In3Ga2P3As2 [R3m] by DFT-r2SCAN → C13 36.83 GPa, C33 142.6 GPa, C44 31.59 GPa, Poisson's ratio (Voigt–Reuss–Hill average) 0.272, Vickers hardness predicted by an empirical model 5.544 GPa, isotropic aggregate VP 4.884 km s⁻¹
HfZr5Rh4Cu2 [I4mm], +1.5% biaxial strain in the (110) plane by DFT-r2SCAN → strain along the (110) plane normal -2.244 %
InPdPtSc [F-43m] by BEEF-vdW (remark: without LO-TO splitting) → highest optical phonon frequency at Γ 201 cm^-1
GeSi11C2 [R3m] by DFT-HSE06 → volume per atom 17.4 A^3/atom